r2SCAN meta-GGA gives Ti4NiSb4 [C2/m] a magnetic moment per atom of 0.00 μB per atom.
r2SCAN meta-GGA predicts that rhombohedral HfEuP$_2$ [R$\bar{3}$m] has a theoretical density of 7.63 g/cm^3, a formation energy ΔE$_{cp}$ relative to the most competing phases of -134 meV per atom, an energy of cohesion of 5.35 eV atom⁻¹ and a DOS at the Fermi level of 0.48 per eV per atom.